Calculated properties

Task: estimate the WC result for Al2 As5 B3 In1 Sb1 in #8.
Answer: hole mass (harmonic mean over directions) 0.200 m_e

Task: estimate the GGA-PBEsol result for a two-dimensional crystal of ferric chloride (FeCl₃) (remark: not the ground state).
Answer: mean in-plane Young's modulus of the sheet 22.95 N/m and largest spin moment on one atom 3.799 μB

Q: What does r²SCAN give for a neutral Ni vacancy (next to 2 As, 2 Ni and 4 P) in Ni2PAs in C2/m (32-atom cell, from the pure elements) (remark: doubtful: it includes the strain energy of another functional's geometry)?
A: The formation energy is 0.87 eV.

Task: estimate the GFN1-xTB (tight binding) result for Ge1 N8 Si4 Zr1 in #6 (remark: doubtful).
Answer: hole mass (harmonic mean over directions) 2.275 m_e

Q: What does r²SCAN give for Cu2 Ni1 in #71 (remark: doubtful)?
A: The density of states within about 0.4 eV of the Fermi level is 0.733 states/eV per atom.

Task: estimate the DFT-LDA result for a slab model of the (110) surface of Ga2 Li1 Ru1 (about 11 Å thick, with Ge for the outermost Ga).
Answer: density of states within about 0.2 eV of the Fermi level 0.557 states/eV per atom

Q: What does PET-MAD-S 1.6 (machine-learned potential) give for Al4 As1 P2 Sb1 in #38?
A: The bulk modulus is 67 GPa.

Task: estimate the GGA-PBE result for Cd4 S1 Se3 in #215.
Answer: formation energy -0.62 eV/atom

Q: What does MACE-MPA-0+D3(BJ) (machine-learned potential) give for O12 Se3 Te1 in #2?
A: The shear modulus (Hill average) is 74.31 GPa, the Young's modulus (Hill average) is 179.7 GPa, the highest zone-centre vibration of the computed cell is 659.8 cm⁻¹, the energy of mixing from TeO3 and SeO3 in the Pnma structure is 7.406 meV/atom, the Poisson's ratio (Hill average) is 0.209 and the longitudinal speed of sound in a polycrystal is 6.163 km/s.

Q: What does RPBE give for Cl1 H1 K1 Na1 in #119 (remark: doubtful: the cell and its end members may not have kept one structure)?
A: The energy of mixing from NaKCl2 and NaKH2 in the P4/mmm structure is 28.34 meV/atom.

Q: What does mBJ give for substitutional Ag on the Zn site (Ag_Zn) in Mg3 O4 Zn1 in #221 (1 in 4) (remark: doubtful)?
A: The net spin moment of the cell is 1 μB and the largest spin moment on one atom is 0.348 μB.

Task: estimate the PBE+D3(BJ) result for copper selenate (CuSeO₄) in #63.
Answer: calculated band gap 0.00 eV

Q: What does r²SCAN give for the (100) surface plane of protactinium diantimonide (PaSb₂) in #129 (8.6 Å film)?
A: The ionization energy is 4.54 eV.

Q: What does GGA-PBE give for In2PSb in P3m1?
A: The formation energy is -0.11 eV/atom.

Measurements on HfO2 (phase not stated) find a band gap of 6.0 eV (gate dielectric).
Task: estimate the r²SCAN result for the (101) surface plane of tetragonal hafnium oxide (11.9 Å film).
Answer: calculated band gap 4.64 eV

Q: What does GGA-PBEsol give for As1 Nb2 P1 in #44 (under -0.75% of biaxial strain in the (001) plane ({001} on the underlying tetragonal axes))?
A: The density of states within about 0.4 eV of the Fermi level is 0.273 states/eV per atom.